Calculated properties

[HSE06-D3//r²SCAN+rVV10] PhSH adsorbed on amorphous SiO2 with 4.1 Si-CH3 per nm², coverage 0.69 per nm², intact (remark: not checked against measurements; one small patch, and a learned potential made the glass): energy of adsorption, negative when adsorption is favorable = -0.92 eV